First-principles data

| Formula | Case | Functional | Remark | Segregation energy from its most stable site in bulk W (negative if bound) (most stable site) [eV] |
|---|---|---|---|---|
| O-decorated Σ7(321)/[-111] STGB in bcc-W | 1.06 solute atoms per nm² | RPBE | the same calculation in r2SCAN missed its lab check | -2.84 |